Computed values

Compound; Symmetry; System; Functional; Ionization potential [eV]
ZrTiO4; P2/c; (001) surface, 12.7 Å film; PBE+U; 5.9